Task: estimate the r2SCAN+rVV10 result for the etch step *CuBr + *Br → CuBr2(g) (the Cu is an adatom, and takes Br from the terrace) on Cu(111) with 1.1 Br/nm² on the terrace (simulation cell with a 0.88 nm² cross-section parallel to the surface).
Answer: Cu-Br distance at the transition state (a bond that the reaction forms) 3.09 Å, Cu-Br distance at the transition state (a bond that the reaction breaks, shortest of 3) 2.52 Å, Cu-Br distance at the transition state (a bond that the reaction breaks, longest of 3) 2.56 Å and lower bound on the transition state's imaginary frequency 43 cm-1